Computed values

the reaction CH3OH* → CH3* + OH* on Al-terminated NiAl(100)
functional: r2SCAN+rVV10//rev-vdW-DF2
remark: the same calculation in rev-vdW-DF2 missed its lab check; may include the slab's own magnetism
activation barrier from the adsorbed reactant: 0.92 eV
energy of the transition state relative to the gas-phase reactant: -0.24 eV